First-principles data

| crystal | symmetry | functional | room-temperature resistivity [uOhm cm] | measured |
|---|---|---|---|---|
| cubic Pd2MgLu | Fm-3m | r2SCAN meta-GGA | 9 | - |
| TaGa3 | I4/mmm | r2SCAN meta-GGA | 26 | - |
| C15 Pt2La | Fd-3m | DFT (PBEsol) | 29 | - |
| hexagonal ReZrSi | P-62m | DFT (PBEsol) | 43 | - |
| cubic InNiMgLi | F-43m | r2SCAN meta-GGA | 6 | - |
| hexagonal Ti2SbS | P6_3/mmc | r2SCAN meta-GGA | 33 | - |
| hexagonal AlV4GeC2 | P-6m2 | r2SCAN meta-GGA | 18 | - |
| cubic BiRuTh | F-43m | DFT (PBEsol) | 135 | - |
| CaMgPd | P-62m | r2SCAN meta-GGA | 9 | - |
| AlTi2C MAX phase | P6_3/mmc | r2SCAN meta-GGA | 11 | resistivity = 40 μΩ cm (ceramic) |
| orthorhombic Al2Zn2RhLa | Cmmm | r2SCAN meta-GGA | 24 | - |
| beta1-NiZn | P4/mmm | r2SCAN meta-GGA | 4 | - |